tetragonal scandium indium telluride ScIn3Te4 [I-42m], (100) surface, thickness t = 4.1 Å
functional: LDA
mean nearest-neighbor separation: 2.903 Å
slab thickness between the outermost nuclei: 2.835 Å
minimum distance between any two atoms: 2.758 Å